clean tungsten (110) versus OH-terminated amorphous SiO2 (4.1 OH/nm²), initial uptake of trichloro(cyclopentadienyl)hafnium after the inhibitor aniline (100 Pa; a layer with a one-molecule gap in each cell wherever it stays), precursor supplied at 10 Pa; transition-state theory on r2SCAN+rVV10 (no better than guessing on published processes) (remark: this method missed its lab check on sticking probabilities; first steps on ideal surfaces, not a film's selectivity; one patch of a glass that a learned potential made; the slab has a lower form; this approach missed its lab check on selectivity; uptake on SiO2 may be too low; uptake on W(110) may be too high); log10 uptake rate on W(110) minus log10 uptake rate on SiO2 at 150 °C 1.2; log10 uptake rate on W(110) minus log10 uptake rate on SiO2 at 250 °C 2.2; log10 uptake rate on W(110) minus log10 uptake rate on SiO2 at 350 °C 2.8